First-principles data

ZnSnSi$_{2}$O$_{7}$ [C2, No. 5], Sb incorporated on the Si sublattice, 1 out of 6 by PBE+D3 (remark: doubtful: it includes the strain energy of another functional's geometry) → substitution energy 6.73 eV
ZrTeSe, 2D slab by GGA-PBE (remark: doubtful) → work function φ 4.84 eV
TiVO$_{4}$ (100) surface [Cmmm, No. 65], 6.4 Å thick film by GGA-PBEsol (remark: doubtful) → work function φ 5.28 eV
AgInS2 [Pna21], (010) surface, 8.2 Å film by DFT-LDA → ionization potential 6.09 eV
InB2PAs2 [P3m1], Si substituting for B (next to 4 As), 1 in 8 by r2SCAN meta-GGA → substitution energy 0.70 eV
fcc Co (001) surface, 8.8 Å thick film by PW91 (remark: doubtful: it includes the strain energy of another functional's geometry) → surface formation energy 2.48 J/m^2; vs measured: Co (Fm-3m): mean surface energy = 2.282 J/m² (high temperature, near melting point)
InScZnO$_{4}$ (11-20) surface [R3m, No. 160], 6.8 Å thick film by PW91 → ionization potential 5.39 eV
SnBi (001) surface [Cmce, No. 64], 6.5 Å thick film by r2SCAN meta-GGA (remark: doubtful: it includes the strain energy of another functional's geometry) → surface formation energy 0.26 J/m^2
LaYAl$_{2}$O$_{6}$ [R32, No. 155] by GGA-PBE → ΔH$_{f}$ -3.24 eV atom⁻¹
antifluorite Li$_{2}$O (111) surface, 13.4 Å thick film by MACE-MPA-0 (machine-learned potential) → surface formation energy 0.43 J/m^2
Zr$_{2}$N (100) surface [P4$_{2}$/mnm, No. 136], 13.4 Å thick film by GGA-PBEsol → mean distance to the closest neighbouring atom 2.227 Å, film thickness (nucleus to nucleus) 12.40 Å, shortest nearest-neighbor distance 2.126 Å
InAl$_{2}$Sb$_{2}$As [P3m1, No. 156], Sn incorporated on the Sb sublattice (next to 4 Al), 1 out of 8 by GGA-PBEsol → lattice parameter a 4.331 Å, lattice parameter c 10.69 Å, average nearest-neighbor distance at the 4-coordinate dopant site 2.656 Å, relative change in volume per atom 0.125 %
altaite (PbTe), (001) surface, 16.1 Å thick film by GGA-PBEsol → calculated E$_{gap}$ 0.77 eV; vs measured: bulk PbTe (Fm-3m): band gap = 0.31 eV (direct)
MgAgAs-type ScAuSn, As incorporated on the Sn sublattice, 1 out of 8 by GGA-PBEsol → lattice parameter a 6.401 Å, average nearest-neighbor distance at the 4-coordinate dopant site 2.775 Å, relative change in volume per atom -0.739 %
Ag$_{2}$PAs$_{2}$Br (100) surface [Pmn2$_{1}$, No. 31], 7.4 Å thick film by GGA-PBE (remark: doubtful: the cells may differ in a second way, such as a distortion that only some of them made, so their differences needn't come from the stated change) → ionization potential 5.32 eV
SnGe2O6 [C2] by r2SCAN meta-GGA → V/N 14.7 Å^3/atom
CsCdBr$_{3}$ [P6$_{3}$/mmc, No. 194], Au incorporated on the Cd sublattice, 1 out of 6 by WC → net magnetic moment of the simulation cell (spin only) 1 Bohr magnetons, largest atomic spin magnetic moment 0.324 Bohr magnetons
TiNbO$_{4}$ (010) surface [Cmmm, No. 65], 13.5 Å thick film by GGA-PBEsol → surface formation energy 0.57 J/m^2
Ti$_{3}$CN$_{2}$ [I4/mmm, No. 139] by GGA-PBE (remark: doubtful: it includes the strain energy of another functional's geometry) → ΔH$_{f}$ -1.53 eV atom⁻¹
Si$_{4}$C$_{2}$SnGe [Pm, No. 6], Bi incorporated on the Ge sublattice, 1 out of 4 by GGA-PBE (remark: doubtful: the moment doesn't fit the electron count, so bands are partly filled on this k-mesh) → calculated gap between the highest occupied and lowest unoccupied levels 0.000 eV
In$_{3}$Al$_{3}$Sb$_{4}$As$_{2}$ [Cm, No. 8] by GGA-PBEsol → V/N 29.5 Å^3/atom
In$_{3}$AlGaAs$_{5}$ [Cm, No. 8] by DFT-LDA (remark: doubtful: it includes the strain energy of another functional's geometry) → ΔH$_{f}$ -0.27 eV atom⁻¹
Co$_{3}$NiO$_{6}$ [R3, No. 146] by r2SCAN meta-GGA (remark: doubtful: it includes the strain energy of another functional's geometry) → ΔH$_{f}$ -1.25 eV atom⁻¹
PbCdSe2 [P4/mmm] by DFT-LDA → lattice parameter a 4.118 Å, lattice parameter c 5.800 Å, crystallographic density D$_{x}$ 8.061 g/cm3, mean distance to the closest neighbouring atom 2.900 Å, average bond length from Se to its 6 closest atoms 2.908 Å
SnSi$_{5}$C$_{6}$ [P3m1, No. 156] by r2SCAN meta-GGA → lattice parameter a 3.159 Å, lattice parameter c 15.59 Å
YScInGaN$_{4}$ [P2/m, No. 10] by SevenNet-l3i5 (machine-learned potential) → shear modulus (VRH average) 66.83 GPa, Young's modulus (Voigt–Reuss–Hill average) 179.3 GPa, maximum phonon frequency at Γ (simulation cell) 650.2 cm⁻¹, Poisson's ratio (Hill) 0.342, longitudinal sound velocity v$_{l}$ (polycrystalline) 6.671 km s⁻¹, S-wave velocity of the polycrystalline material 3.272 km s⁻¹
BiTaS$_{4}$ [P-6m2, No. 187], Pb incorporated on the Bi sublattice, 1 out of 4 by PBE+D3(BJ) → substitution energy 0.34 eV
Al$_{2}$B$_{3}$As$_{5}$ [Cm, No. 8], S incorporated on the As sublattice (site 4 of 5), 1 out of 15 by DFT-LDA → substitution energy 0.77 eV
GaAl3P3As [Cm] by GFN1-xTB (tight binding) → V/N 21.7 Å^3/atom
AuInGe2N4 [I-4], Mg substituting for In, 1 in 4 by GGA-PBEsol → lattice parameter a 4.830 Å, lattice parameter c 8.771 Å, average nearest-neighbor distance at the 4-coordinate dopant site 2.153 Å, relative change in volume per atom -0.614 %
YIn$_{3}$N$_{4}$ [Pm-3m, No. 221], O incorporated on the N sublattice (next to 6 In), 1 out of 16 by r2SCAN meta-GGA → lattice parameter a 4.750 Å, average nearest-neighbor distance at the 6-coordinate dopant site 2.421 Å, relative change in volume per atom 1.111 %
Sc$_{2}$YGaN$_{4}$ [Pmmm, No. 47] by GGA-PBEsol → reciprocal of the direction-averaged inverse hole effective mass 0.347 mₑ